Computed values

Compound, Symmetry, System, Method, Remark, ΔE_sub [eV]
ScInSe2, R3m, "substitutional P impurity at the Se site (P(Se)) (site 2 of 2), 1 out of 14", DFT (r2SCAN), -, 1.57
Hf6FeIn2, P-62m, "substitutional Ag impurity at the In site (Ag(In)), 1 out of 6", DFT (PBEsol), doubtful, 0.89